DFT results

Crystal, Space group, System, Theory, Remark, Result
single Fe atom on freestanding 1T-HfS2 monolayer with two S vacancies at nearest sites on opposite faces, -, relaxed adsorption geometry, r2SCAN+rVV10, -, Bader charge of Fe -0.28 e; Hirshfeld moment of Fe 2.48 μB; net spin moment 2 μB; shortest Fe-S distance 2.25 Å; shortest Fe-Hf distance 2.63 Å
Cu, Fm-3m, Fe substituting for Cu at an extrinsic stacking fault (ESF) on (111), r2SCAN meta-GGA, an electronic state is unsure, Bader charge of Fe (on the site nearest the fault plane) 0.43 e; distance from Fe to its nearest atom (on the site nearest the fault plane) 2.534 Å; Bader charge of Fe (far from the fault) 0.42 e; distance from Fe to its nearest atom (far from the fault) 2.537 Å; relaxation volume (far from the fault) 1.3 Å³
InSb, F-43m, "Fe_In at the (111) intrinsic stacking fault, charge state 0", r2SCAN meta-GGA, -, Bader charge of Fe (on the site nearest the fault plane) 0.60 e; distance from Fe to its nearest atom (on the site nearest the fault plane) 2.652 Å; Bader charge of Fe (far from the fault) 0.60 e; distance from Fe to its nearest atom (far from the fault) 2.65 Å; relaxation volume (far from the fault) -16.7 Å³
Al3Sc, Pm-3m, "vacancy-assisted Fe migration, replacing aluminum, with an aluminum-site vacancy as its partner", r2SCAN meta-GGA, -, Bader charge of Fe (at the transition state) -0.86 e; magnetic moment of Fe (at the transition state) 2.94 μB; relaxation volume (at the transition state) 0.0 Å³; shortest Fe-Al distance (at the transition state) 2.45 Å; shortest Fe-Sc distance (at the transition state) 2.78 Å
one Fe adatom on free-standing monolayer 1T-PtSe2 with one Pt vacancy, -, "as adsorbed, incident from above", r2SCAN+rVV10, the atom pulls one of the sheet's from its place, Bader charge of Fe 0.91 e; Hirshfeld moment of Fe 2.23 μB; net spin moment 2 μB; shortest Fe-Se distance 2.45 Å
"Fe single atom + 2 V_Se (adjacent, both top layer) in free-standing 1H-WSe2 monolayer", -, adsorbed from below, r2SCAN+rVV10, -, Bader charge of Fe 0.66 e; Hirshfeld moment of Fe 2.85 μB; net spin moment 2 μB; shortest Fe-Se distance 2.29 Å; shortest Fe-W distance 2.55 Å
BN, F-43m, "Fe on B's site at the intrinsic stacking fault on (111), charge 0", r2SCAN meta-GGA, -, Bader charge of Fe (on the site nearest the fault plane) 1.27 e; distance from Fe to its nearest atom (on the site nearest the fault plane) 1.779 Å; Bader charge of Fe (far from the fault) 1.50 e; distance from Fe to its nearest atom (far from the fault) 1.808 Å; relaxation volume (far from the fault) 10.2 Å³
"one Fe atom on free-standing nanoporous graphene with a pore made by removing one carbon hexagon, its 6 rim atoms replaced by N", -, relaxed adsorption geometry, r2SCAN+rVV10, -, Bader charge of Fe 1.18 e; shortest Fe-N distance 2.06 Å